compound	case	functional	remark	binding energy (positive if bound) relative to 3 separate atoms of interstitial H 4.7 Å into the amorphous InGaZnO4 (Fermi level at mid-gap of amorphous InGaZnO4) [eV]	binding energy (positive if bound) relative to 3 separate atoms of interstitial H 4.7 Å into the amorphous InGaZnO4 (Fermi level at the CBM of amorphous InGaZnO4) [eV]
Ga vacancy with 3 added H near the amorphous Al2O3/amorphous InGaZnO4 interface	0.4 Å into the amorphous InGaZnO4 from interface 1	HSE06	one site in one model; includes a wider rearrangement of the stack; not checked against measurements	-0.93	1.80